Computed values

r2SCAN predicts that SrAl₂S₄ [I422, #97] has an energy of formation of -1.69 eV per atom. PET-OMAD-S (machine-learned potential) predicts that SrAgIn [P6̄2m, #189] has an energy of formation of -0.38 eV per atom. r2SCAN predicts that Sr₂Bi₂O₂Te₃ [C2/m, #12] has an energy of formation of -1.53 eV per atom. HSE06 gives Ba₂SrS₃ [Immm, #71] an energy of formation of -2.31 eV per atom.